Calculated properties

DFT-PBEsol predicts that the nickel gallium arsenide NiGaAs (space group F-43m, #216) has a near-Fermi-level density of states (DOS, window half-width ≈ 0.2 eV) of 0.326 states/eV per atom and an average electron speed at the Fermi level of 6.934 10⁵ m/s.

DFT-PBEsol gives Pt (space group Fm-3m) an incompressibility of 288 GPa. When Pt (Fm-3m) is measured, the bulk modulus is 278 GPa (compressibility).